Computed values

crystal  space group  case  method  remark  result
titanium aluminide (TiAl)  No. 123  freestanding [100]-oriented nanowire, 1.01 nm in diameter,, indexed to the four-atom unit cell, 20 atoms per translational repeat, i.e. Al10Ti10  PBEsol on rescaled r2SCAN geometries  this method missed its lab check on elements' work functions  work function 3.57 eV
tantalum mononitride (TaN)  No. 187  free-standing (0001) nanofilm (thickness 1.3 nm), 9 atomic layers, Ta-terminated on both sides, ordered H adlayer of 6.7 atoms/nm² on the top surface  RPBE on rescaled r2SCAN geometries  this method missed its lab check on elements' work functions  electron work function W, mean of the top and bottom sides 4.77 eV
NH2/θ-CuAl2(101) (Al/Cu-terminated)  -  lateral cell area: 1.41 nm²  rev-vdW-DF2  the surface itself rearranges  eΦ at an adsorbate coverage of 8.5 per nm² 2.35 eV; eΦ at an adsorbate coverage of 9.9 per nm² 2.20 eV; mean net charge per adsorbate from Bader analysis, coverage 9.9 per nm² -0.81 e
MoO3* on Mo(321)  -  lateral cell area: 1.11 nm²  rev-vdW-DF2  lies above a mixture of thinner and denser layers in rev-vdW-DF2  eΦ at an adsorbate coverage of 4.5 per nm² 5.60 eV; mean net charge per adsorbate from Bader analysis, coverage 4.5 per nm² -1.44 e